DFT results

## neutral Ta atom interacting with a neutral Re atom in vacuum, lowest-energy state found, zero impact parameter, as a function of c.m. collision energy
scalar-relativistic r2SCAN results
remark: not checked against measurements; lacks spin-orbit coupling, which matters here
distance of closest approach (at 1 eV): 1.677 Å
distance of closest approach (at 3 eV): 1.637 Å
distance of closest approach (at 10 eV): 1.537 Å
distance of closest approach (at 30 eV): 1.391 Å
distance of closest approach (at 100 eV): 1.183 Å

## hydrogen interstitial (H_i) in a-In-Ga-Zn-O with In:Ga:Zn = 3:1:1, 168-atom supercell, sample 5
r2SCAN results
remark: a learned potential made the glass; not checked against measurements
mean energy over all O sites, relative to the most stable form found (charge +1): 0.77 eV
standard deviation of the energy over all O sites (charge +1): 0.36 eV

## interstitial O in amorphous In-Ga-Zn oxide (In:Ga:Zn = 4:1:1), at a site where it rests at charge 0 as a peroxide ion, with O bonded to Ga at 1.94 Å, Zn at 2.11 Å, In at 2.47 Å, and O bonded to In at 2.25 Å, In at 2.29 Å
HISS results
remark: a learned potential made the glass; not checked against measurements, and a related check on crystals missed; a single hole may be bound too weakly; one site in one model
effective correlation energy U: 0.58 eV

## conversion of Ru(CH3CH(CH2)CH3)Cl3* + H* to RuCl3* + CH3CH(CH3)CH3* over the Al-terminated (100) surface of RuAl
rev-vdW-DF2 results
remark: this method missed its lab check; a lower minimum lies just before the saddle
activation barrier from the separately adsorbed reactants: 0.37 eV

## amorphous Si3N4 with 4.3 NH2 and 4.3 NH per 100 Å² of surface, reaction NH2* + ethanedithiol → C2H5S2* + NH3 (ethanedithiol = 1,2-ethanedithiol), in-plane cell area 1.16 nm²
HSE06-D3(BJ)//r2SCAN+rVV10 results
remark: not checked against measurements; its edge-sharing tetrahedra may be unusually reactive; one patch of a glass that a learned potential made; the slab has a lower form
reaction energy (from the separated reactants to the separated products): -0.37 eV

## beta-Ga2O3 (C2/m, #12), Be_Ga defect, 4i lattice site, nearest-neighbour shell of 4 O atoms, mean separation 1.85 Å
r2SCAN results
Bader charge of the Be atom (defect charge +1): 1.76 e
Bader charge of the Be atom (defect charge -1): 1.77 e

## p(2×2)-O/Ir(111) (0.25 ML, fcc hollow), C atom (in C5H4N; bonded to H, N and C) of reacted pyridine (split into C5H4N (on Ir and O) and H (on Ir)), surface coverage 0.98 nm⁻²
RPBE ΔSCF on r2SCAN+rVV10 geometries results
remark: not checked against measurements; other products may be lower
core-level C 1s binding-energy shift (relative to C bonded to H, N and C in gaseous pyridine, after adding the adsorbate-free surface's work function): -1.14 eV

## gas-phase electron-impact dissociative ionization e + NClBr → NBr⁺ + Cl + 2e
B2GP-PLYP-D3(BJ)//ωB97X-D3(BJ) results
remark: not checked against measurements; spin-contaminated
thermochemical threshold energy at 0 K: 12.59 eV

## bare (110) face of tungsten, tetrakis(dimethylamido)hafnium adsorbed on a full inhibitor layer of 1-hexyne (bound by BuCCH → C6H9* + ½ H2; 5.4 per nm²), less one molecule per cell,, in-plane cell area 1.48 nm²
optB88-vdW//r2SCAN+rVV10 results
remark: not checked against measurements
molecular adsorption energy (negative if bound): -0.76 eV

## formation of the NCO⁺ fragment ion via e⁻ + Al(NCO) → Al + NCO⁺ + 2e⁻ in the gas phase
PBE0-D3(BJ)//ωB97X-D3(BJ) results
remark: not checked against measurements
thermochemical threshold energy at 0 K: 16.91 eV

## Co(CH2CHCH2)(CO)3 + N2H4 → Co(NH2NH)(CO)3 + CH3CHCH2 protolysis transition state in the gas phase, on the singlet surface
ωB97X-D3(BJ) results
H-C distance (forming bond): 1.34 Å
H-C Mayer bond order (forming bond): 0.61

## gaseous Ru(OH), name: hydroxoruthenium
PBE0-D3(BJ)//ωB97X-D3(BJ) results
remark: not checked against measurements; a ground state's spin is unsure
adiabatic electron affinity: 0.90 eV